{"formula": "UPd5Al2", "sg": "I4/mmm, #139", "xc": "DFT-r2SCAN", "11 component of the elastic stiffness tensor in Voigt notation [GPa]": 212, "12 component of the elastic stiffness tensor in Voigt notation [GPa]": 118, "13 component of the elastic stiffness tensor in Voigt notation [GPa]": 121, "33 component of the elastic stiffness tensor in Voigt notation [GPa]": 197, "44 component of the elastic stiffness tensor in Voigt notation [GPa]": 63.8, "66 component of the elastic stiffness tensor in Voigt notation [GPa]": 49.6}
{"formula": "Y2PdPt3In2", "sg": "P3m1", "xc": "DFT-r2SCAN", "remark": "metallic, and in good metals electrons carry most of the heat", "Pugh's ratio B/G": 3.24, "longitudinal wave velocity [km s⁻¹]": 3.99, "transverse wave speed c_T [km s⁻¹]": 1.86, "average elastic wave velocity v_m [km s⁻¹]": 2.10, "θ_Debye [K]": 229, "amorphous limit of the lattice thermal conductivity [W/(m·K)]": 0.58}
{"formula": "Hg9O2F14", "sg": "P-3, #147", "xc": "r²SCAN+rVV10", "energy above hull (E_hull) [meV per atom]": 19, "atomisation energy per atom [eV per atom]": 2.45, "mass density [g/cm3]": 9.22, "energy of formation including the spin-orbit interaction [eV per atom]": -1.439}
{"formula": "Lu2Sn2O7", "sg": "Fd-3m", "xc": "r²SCAN shifted to the HSE06 gap", "E_onset (direct absorption, α = 10/μm) [eV]": 5.81, "linear absorption coefficient (direct transitions, 589 nm) [per μm]": 0.00, "ideal solar cell efficiency for a 0.5 μm thick absorber with direct absorption only [%]": 0.0}
{"formula": "C6H3Br3O2", "sg": "P2_12_12_1, #19", "xc": "r²SCAN+rVV10 shifted to the HSE06 gap", "zero-frequency electronic refractive index": 1.88, "optical dielectric constant": 3.54, "refractive index at 589 nm": 1.93, "double refraction at long wavelengths": 0.310, "optical anisotropy Δn (589 nm)": 0.347, "Abbe number (ν_d)": 23}
{"formula": "Mn2RhS4", "sg": "Imma, #74", "xc": "DFT-r2SCAN", "⟨V_Bader⟩(Mn) [Å^3]": 12.0, "⟨V_Bader⟩(Rh) [Å^3]": 14.0, "⟨V_Bader⟩(S) [Å^3]": 22.5}
{"formula": "TiCo5", "sg": "Cmmm, #65", "xc": "DFT-r2SCAN", "net magnetization [μ_B/atom]": 1.15}
{"formula": "EuPdPt", "sg": "Imma, #74", "xc": "DFT-r2SCAN", "interband ε_2 at 0.5 eV": 52, "interband ε_2 at 0.75 eV": 39, "interband ε_2 at 1 eV": 30, "interband ε_2 at 1.25 eV": 23, "interband ε_2 at 1.5 eV": 26, "interband ε_2 at 2 eV": 25}
{"formula": "ScIrCuSi2", "sg": "I-4m2", "xc": "DFT-r2SCAN", "cell volume per atom [Å³ per atom]": 15.1}
{"formula": "BaAg7Al5", "sg": "Imm2, #44", "xc": "DFT-r2SCAN", "cell volume per atom [Å³ per atom]": 18.7}
{"formula": "NaBa4B3N6", "sg": "Im-3m", "xc": "r²SCAN shifted to the HSE06 gap", "E_onset (direct absorption, α = 10/μm) [eV]": 4.04, "linear absorption coefficient (direct transitions, 589 nm) [per μm]": 0.00, "ideal solar cell efficiency for a 0.5 μm thick absorber with direct absorption only [%]": 0.3}
{"formula": "CaGaAl", "sg": "P4/nmm, #129", "xc": "DFT-r2SCAN", "ρλ along the worst axis [×10⁻¹⁶ Ω m²]": 108}
{"formula": "KPdF6", "sg": "R-3m, #166", "xc": "DFT-r2SCAN", "hyperbolic bandwidth [eV]": 0.05, "average interband contribution to Im(ε) in the 800–2500 nm range": 1.1}
{"formula": "Ca2Ni2Si", "sg": "Fdd2, #43", "xc": "DFT-r2SCAN", "unscreened Drude plasma energy [eV]": 2.24, "smallest eigenvalue of the unscreened plasma frequency tensor [eV]": 1.41, "position of the lowest plasmon resonance [eV]": 12.80, "localised surface plasmon Q factor (−ε_1/ε_2) for 633 nm light": 0.13, "solar absorptance α_s (opaque) [%]": 43, "visible transmittance T_vis at a film thickness of 10 nm [%]": 34}
{"formula": "RbCuHF6", "sg": "P1, #1", "xc": "r²SCAN shifted to the HSE06 gap", "zero-frequency electronic refractive index": 1.64, "optical dielectric constant": 2.70, "refractive index at 589 nm": 1.72, "double refraction at long wavelengths": 0.176, "optical anisotropy Δn (589 nm)": 0.217, "Abbe number (ν_d)": 9.6}
{"formula": "Nb4V2Si3C3", "sg": "C2/c, #15", "xc": "DFT-r2SCAN", "occupation n_2p per C atom": 3.2, "C 2p-band center vs. E_F (occupied states) [eV]": -4.62}